Within DFT (PBEsol), strontium lanthanum gallate (SrLaGaO4) (Imm2) (biaxially strained by -1.5% in the (100) plane) is found to have a lattice constant a of 3.783 Å, a lattice constant b of 3.890 Å and a lattice constant c of 12.30 Å.

Within r²SCAN+D3(BJ), a sheet of PbHgTe2 (R3m) (2 layers) is found to have an electron effective mass of 0.07 electron masses.

silicon(IV) oxide (SiO2) (I4/mcm) was studied in HSE06@PBE, where its theoretical widest gap near the Fermi level equals 6.824 eV and its theoretical gap between filled and empty levels equals 6.824 eV. Experiment gives SiO2 (quartz, P3121) a band gap of 9.0 eV (approximate).

rutile vanadium(IV) oxide (P42/mnm) was studied in r²SCAN+rVV10 (remark: doubtful), where its theoretical band gap equals 0.00 eV. As measured, VO2 (monoclinic M) has a band gap of 0.7 eV (approximate, insulating low-temperature phase).

ZrSnSSe3 (P3m1) (biaxially strained by +2.4% in the (0001) plane) was studied in DFT-LDA, where its theoretical gap between filled and empty levels equals 0.167 eV.

The (110) face of B32 lithium aluminide (4.5 Å thick film) was studied in r²SCAN+D3(BJ), where its work function equals 3.68 eV.

Within DFT (PBE), S incorporated on the P sublattice (site 2 of 6) in AlBP2 (Pm) (on 1 of 12 sublattice sites) is found to have a theoretical widest gap near the Fermi level of 0.300 eV and a theoretical gap between filled and empty levels of 0.000 eV.

Within DFT (PBE), O incorporated on the N sublattice (site 1 of 3) in Hf6CN5 (P-3m1) (on 1 of 15 sublattice sites) is found to have a substitution energy of -1.30 eV.

The (001) face of wolframite-type zinc tungsten oxide (7.5 Å thick film) was studied in HSE06@PBE, where its electron affinity equals 4.27 eV.

Within PET-OMat-S (machine-learned potential), In4AlGaN6 (Cm) is found to have a longitudinal speed of sound in a polycrystal of 6.065 km/s, a transverse speed of sound in a polycrystal of 3.345 km/s and an elastic Debye temperature of 457.3 K.

Within r2SCAN meta-GGA, ScV2Ni2N5 (Cmmm) is found to have a density of states within about 0.4 eV of the Fermi level of 0.562 states/eV per atom.

Within DFT (PBE), the (11-20) surface of Pb2SSe (R-3m) (8.6 Å film) is found to have a mean distance to the nearest neighbour of 2.790 Å, a distance between the film's outermost nuclei of 6.491 Å and a shortest distance between two atoms of 2.750 Å.

The (010) face of Ga3PAsSb (Imm2) (8.1 Å thick film) was studied in WC, where its theoretical smallest direct gap equals 0.646 eV.

Sb4SeTe5 (C2/m) was studied in DFT-LDA, where its formation energy equals -0.14 eV per atom.

Pb incorporated on the Sb sublattice in niobium iron antimonide half-Heusler (on 1 of 8 sublattice sites) was studied in r2SCAN meta-GGA, where its lattice constant a equals 5.939 Å, its mean distance from the doped site to its 4 nearest neighbours equals 2.622 Å and its change in volume per atom equals 0.768 %.

Vanadium incorporated on the Mo sublattice in a sheet of molybdenum(IV) selenide (MoSe2) (8.33% V doping) was studied in SCAN, where its theoretical widest gap near the Fermi level equals 1.440 eV and its theoretical gap between filled and empty levels equals 0.000 eV.

Within DFT (PBEsol), N incorporated on the O sublattice (4-fold site) in fergusonite yttrium orthoniobate (12.5% N doping) is found to have a net spin moment of the cell of 1 μB and a largest spin moment on one atom of 0.505 μB.

Within DFT (PBEsol), SiGe (Imm2) is found to have a lattice constant a of 3.916 Å, a lattice constant b of 3.920 Å, a lattice constant c of 16.62 Å, a density of 3.933 g/cm³, a mean distance to the nearest neighbour of 2.386 Å and a mean distance from Ge to its 4 nearest neighbours of 2.411 Å.

HfZrAu4 (C2/m) was studied in DFT (PBEsol), where its formation energy equals -0.64 eV per atom.

The (001) face of germanium-I (4.3 Å layer with hydrogen surface passivation) was studied in PBE0@PBE, where its electron affinity equals 2.38 eV.

The (001) face of WMo6 (C2/m) (10.4 Å thick film) was studied in DFT (PBE), where its mean distance to the nearest neighbour equals 2.622 Å, its distance between the film's outermost nuclei equals 9.298 Å and its shortest distance between two atoms equals 2.550 Å.

The (11-20) face of L11 NiCu (4.9 Å thick film) was studied in EAM (force field), where its surface energy equals 1.86 J/m².

Hf2Ta3 (C2/m) was studied in DFT-LDA, where its density of states within about 0.2 eV of the Fermi level equals 1.321 states/eV per atom.

Within SevenNet-0 (machine-learned potential), In4GaAs5 (Imm2) is found to have an elastic Debye temperature of 204.3 K.